First-principles data

With r2SCAN, we obtain for a CaNd3Te4(01-15) slab (R-3m, rhombohedral) a workfunction of 2.62 eV. With r2SCAN, we obtain for an Y3S4(1 0 0) slab (I4/mmm, tetragonal) a workfunction of 3.00 eV.